First-principles data

PBE0-D3(BJ) on r2SCAN+rVV10 geometries gives the reaction Si-O + HF → Si-F + H-O of one molecule with one Si-O bond in ordinary-density a-SiO₂ constructed with a bond-switching algorithm (attack on the Si of an SiO4 unit at one 1.64 Å bond chosen for a low saddle point, leaving O shared by 2 Si with a bridging angle of 129°) (remark: the glass is a bond-switching model; the highest of 2 saddles) a computed gap of the cell at Γ (at the transition state) of 8.24 eV.
r2SCAN with semicore states predicts that an In atom (bonded to 4 O at 2.01 to 2.12 Å) in low-density a-InGaZnO₄ model with ρ = 4.75 g·cm⁻³ (pristine, quenched model 6) (remark: such values missed their lab check, which had only other elements; a learned potential made the glass; the sign means little, as η is near 1) has a quadrupole coupling C_Q of ¹¹⁵In of 314 MHz.